Computed values

formula, case, theory, remark, mean Br-Mo ICOHP (added Br bonded to 3 Mo) [eV], mean Br-Mo bond order ICOBI (added Br bonded to 3 Mo)
clean Mo(211) surface after uptake of 8.3 Br atoms/nm², 0.97 nm² cell, r2SCAN+rVV10, from a provisional projection; r2SCAN+rVV10's magnetism here may be an artefact, -1.83, 0.29